First-principles data

* NaScAg2Cl6 (No. 146), -0.75% biaxial strain in the (0001) plane: r2SCAN+D3(BJ)-ATM computed minimum vertical band gap 3.080 eV